Simulation summary

LDA predicts that a (110) superlattice of rock-salt MgO and BeO (5 and 1 cation planes in turn, stress-free) (remark: not checked against measurements) has an energy relative to 0.833 rock-salt MgO + 0.167 wurtzite BeO of 176.8 meV per formula unit.
r2SCAN+rVV10 gives a (111)-stacked superlattice of MgO and BeO, both in the sodium chloride structure (period of 5 + 1 cation planes, relaxed to zero stress) (remark: not checked against measurements) an energy relative to 0.833 rock-salt MgO + 0.167 wurtzite BeO of 148.1 meV per formula unit.